Calculated properties

[r2SCAN + T-matrix and Boltzmann transport] wurtzite aluminum nitride in P63mc, substitutional Ir impurity at the Al site (IrAl), q = -1, 3 unpaired e⁻, directional avg., excl. free-carrier scattering (remark: this method missed its lab check on dopants that give free carriers; the defect's scattering is probably a little low; leaves out scattering by the defect's spin or reorientation): defect concentration for a 10% reduction in lattice thermal conductivity at 300 K = 1.9e+18 cm^-3, defect concentration for a 50% reduction in lattice thermal conductivity at 300 K = 4e+19 cm^-3